DFT results

Calculations on a Sn substitutional on Ga neighboring a Li substitutional on Zn (Sn_Ga–Li_Zn) in indium gallium zinc oxide InGaZnO4 [P2/m, no. 10] (Ga and Zn ordered in rows, charge +1, spin 1/2, about C1 symmetry, nucleus: Zn with 4 O at 1.92 to 1.97 Å, 2.57 Å from the atom with the most spin) with r2SCAN on HSE06 geometries yield a quadrupole coupling constant of ⁶⁷Zn of -7.37 MHz and a Voronoi spin population of the atom of 0.017 electrons.